With transition-state theory on optB88-vdW//r²SCAN+rVV10, we obtain for the reaction [CHO2]* + HfCp(NMe2)3 → NMe2* + [CHO2]Hf(C5H5)(NMe2)2 (HfCp(NMe2)3 = (cyclopentadienyl)tris(dimethylamido)hafnium) at a full inhibitor layer of HCOOH (bound by HCOOH + OH* → CHO2* + H2O; 4.1 per nm²), less one molecule per cell, on amorphous SiO2 with 4.1 OH per nm² (1.45 nm² cell, gas at 10 Pa) (remark: not checked against measurements; from a constrained structure, not a true saddle; one patch of a glass that a learned potential made; the slab has a lower form; with estimated vibrations) a log10 of the rate constant from the adsorbed state in s⁻¹ at 250 °C of 1.8.